Computed values

According to TASK, TiHfPb2O6 [P4/mmm] has an onset of strong absorption (10 per μm) of 4.028 eV, a reflectance at 589 nm of 17.64 %, a refractive index at 589 nm of 2.448, an extinction coefficient at 589 nm of 0.000, a refractive index at 193 nm of 2.301 and an extinction coefficient at 193 nm of 1.655.
At the LAK level, NaCdF3 [R3c] shows an onset of strong absorption (10 per μm) of 5.535 eV, a reflectance at 589 nm of 3.379 %, a refractive index at 589 nm of 1.450, an extinction coefficient at 589 nm of 0.000, a refractive index at 193 nm of 1.597 and an extinction coefficient at 193 nm of 0.266.